Computed values

[r2SCAN+D4] Y2NCl2 (No. 164): total magnetic moment per atom = 0.00 μB per atom
[r²SCAN] NbV5Si2 (No. 115): total magnetic moment per atom = 0.00 μB per atom
[r2SCAN+U] NaMnF3 (No. 62): total magnetic moment per atom = 0.00 μB per atom
[r²SCAN] HfTi3Ir4GeSb3 (No. 111): total magnetic moment per atom = 0.00 μB per atom
[r2SCAN+rVV10] cubic antiperovskite Sr3SiO (Pm-3m): total magnetic moment per atom = 0.00 μB per atom
[r2SCAN+rVV10] MgGaSiAs3 (Cc): total magnetic moment per atom = 0.00 μB per atom
[r²SCAN] Na2NiBeGa4As3 (R3m): total magnetic moment per atom = 0.00 μB per atom
[r2SCAN+U] NiNb2O6 (No. 86): total magnetic moment per atom = 0.00 μB per atom
[r2SCAN+rVV10] Li2MgGe2Te4 (No. 166): total magnetic moment per atom = 0.00 μB per atom
[r2SCAN+rVV10] TlScSe2 (R-3m): total magnetic moment per atom = 0.00 μB per atom
[r²SCAN] LiVRuGe (F-43m): total magnetic moment per atom = 0.00 μB per atom
[r2SCAN+rVV10] Sr2PdO3 (Immm): total magnetic moment per atom = 0.00 μB per atom